Computed values

Calculations on gamma-TiCu [P4/nmm] (+2.4% biaxial strain in (100), no Poisson relaxation) with hybrid DFT (HSE06) yield a density of states within about 0.2 eV of the Fermi level of 0.469 states/eV per atom, a mean Fermi velocity of 4.583 10⁵ m/s, an energy relative to the unstrained cell of 14.91 meV/atom and a mean in-plane stress, positive in tension of 6.578 GPa.

Calculations on InAsO4 (indium orthoarsenate) [I4_1/amd] with DFT (PBEsol) yield an electron effective mass of 0.22 m_e.

With DFT (r2SCAN), we obtain for NaAuHPS4 [P1] a mean distance from Na to its 2 nearest neighbours of 2.767 Å.

When unstrained RbMgCl3 (6H, P63/mmc) is measured, the density is 2.77 g/cm³ (single crystal). Calculations on cubic rubidium magnesium trichloride (-1% isotropic strain within the (110) plane) with DFT (r2SCAN) yield a density of 2.900 g/cm³, a mean distance to the nearest neighbour of 2.691 Å, a shortest distance from Rb to its first shell of neighbours of 3.504 Å, a longest distance from Rb to its first shell of neighbours of 3.563 Å and a strain normal to the (110) plane of 0.667 %.

With DFT (r2SCAN), we obtain for MgCdZnO3 [Cm] (remark: without LO-TO splitting) a highest zone-center phonon of 547 cm-1.

Calculations on ScGa2Al2N5 [R3m] with SevenNet-l3i5 (machine-learned potential) yield a volume of 11.9 Å³/atom.

With r2SCANh+SOC, we obtain for In4AlAsSb4 [R3m] (remark: doubtful: the gap is so narrow that the bands may be crossed or inverted) a theoretical band gap of 0.12 eV.

With mBEEF, we obtain for CdBeSe2 [Cm] an electron effective mass of 0.19 m_e.

Calculations on TiSe2 (titanium(IV) selenide) [Fd-3m] (same cell size and shape as TiS2) with MS0 yield a density of states within about 0.4 eV of the Fermi level of 0.200 states/eV per atom.

With HISS, we obtain for TlSbF4 [C2] (+1% isotropic strain within the (001) plane) a theoretical smallest direct gap of 5.874 eV.

Calculations on CsMgSb [P4/nmm] with PET-OMat-S+D3(BJ) (machine-learned potential) yield a volume of 35.2 Å³/atom.

With hybrid DFT (HSE06), we obtain for CuAl2AsTe2 [I-4m2] a density of 4.773 g/cm³, a mean distance to the nearest neighbour of 2.534 Å, a lattice constant a of 4.161 Å, a lattice constant c of 17.99 Å and a mean distance from the Te site to its 4 nearest neighbours of 2.603 Å.